{"compound": "AlIn3Sb2Bi2", "space_group": "#42", "method": "optB88-vdW", "remark": "doubtful: the cell and its end members may not have kept one structure", "energy of mixing from In2SbBi and Al2SbBi in the P4mm structure [meV/atom]": 15.77}